Within TASK, MgLa2GeO6 in R-3 (-3% biaxial strain in the (0001) plane, other dimensions held) (remark: doubtful) is found to have a harmonic average of the effective mass of holes over crystal directions of 1.698 mₑ. Within DFT-r2SCAN, cubic K$_2$ZrPoO$_6$ in Fm$\bar{3}$m, No. 225 (remark: doubtful) is found to have a harmonic average of the effective mass of holes over crystal directions of 1.477 mₑ. Within TASK, rhombohedral TlGaF$_6$ in R$\bar{3}$, No. 148 (+3% biaxial strain in the (0001) plane, other dimensions held) (remark: doubtful) is found to have a harmonic average of the effective mass of holes over crystal directions of 2.303 mₑ. orthorhombic ordered In$_{0.5}$Al$_{0.5}$P$_{0.5}$As$_{0.5}$ in Pmm2, No. 25 (at 6 GPa) was studied in GLLB-SC, where its harmonic average of the effective mass of holes over crystal directions equals 0.267 mₑ. CsKI2O6 in Pm (+0.75% biaxial strain in the (001) plane) was studied in vdW-DF-cx, where its harmonic average of the effective mass of holes over crystal directions equals 1.089 mₑ. Within optB88-vdW, gamma-GaSe in R3m (+1.5% uniaxial strain along [11-20], other dimensions held) is found to have a harmonic average of the effective mass of holes over crystal directions of 0.271 mₑ. Measurements on GaSe (phase not stated) find a hole mass of 0.5 m_e (density-of-states, approximate value, p-type, Hall constant). Sn3P4 in P-43m was studied in revTPSS, where its harmonic average of the effective mass of holes over crystal directions equals 0.395 mₑ. Within TPSS, rhombohedral ordered ScIn$_{0.5}$Ga$_{0.5}$O$_3$ in R3, No. 146 (R3 order with 67% unlike pairs) (remark: doubtful) is found to have a harmonic average of the effective mass of holes over crystal directions of 2.265 mₑ. C4H10Se in P21 (at 4 GPa) was studied in rVV10, where its harmonic average of the effective mass of holes over crystal directions equals 3.956 mₑ. Within AK13, C7H6N4Te3 in P-1 is found to have a harmonic average of the effective mass of holes over crystal directions of 2.426 mₑ. Within DFT-PBEsol, baddeleyite titanium dioxide (+1% uniaxial strain along [010]) is found to have a harmonic average of the effective mass of holes over crystal directions of 1.065 mₑ, an E$_{strained}$ − E$_{unstrained}$ of 0.844 meV/atom and a tension-positive uniaxial stress of 3.053 GPa. Experimentally, unstrained TiO2 (anatase, I41/amd) has a hole mass of 0.8 m_e. monoclinic C$_4$H$_9$N in P2$_1$/c, No. 14 (+4.5% shear strain between [100] and [010]) was studied in rVV10 (remark: doubtful: the cell isn't fully relaxed), where its harmonic average of the effective mass of holes over crystal directions equals 3.030 mₑ, its E$_{strained}$ − E$_{unstrained}$ equals 0.330 meV/atom and its shear stress τ equals 0.295 GPa.